Crystal; Space group; Theory; K0 [GPa]
Si₃GeO₈; R3̄; PBEsol; 309